HSE06 run on ordered Ge0.5Sn0.5TaC in I-4m2 finished: energy of formation = 0.7 eV per atom